DFT results

amorphous titanium lanthanum germanium oxide (Ti$_{0.58}$La$_{0.22}$Ge$_{0.2}$O$_{1.89}$) / r²SCAN+rVV10 (remark: a learned potential made the glass) / density ρ 4.672 g cm⁻³ / Young modulus 100.525 GPa / mean cationic coordination number ⟨CN⟩ 5.805 / mean bond length 2.083 Å / formation energy relative to the pure elements -3.126 eV/atom
amorphous Fe59B32Cr9 / r2SCAN (remark: a learned potential made the glass) / density ρ 7.01 g cm⁻³
amorphous Nb61Ti39 oxide / r²SCAN+rVV10 (remark: a learned potential made the glass) / density ρ 4.30 g cm⁻³
amorphous Sn53Ga26In21 oxide / r²SCAN+rVV10 (remark: a learned potential made the glass) / density ρ 6.356 g cm⁻³ / Young modulus 117.638 GPa / mean cationic coordination number ⟨CN⟩ 5.560 / mean bond length 2.049 Å / formation energy relative to the pure elements -1.815 eV/atom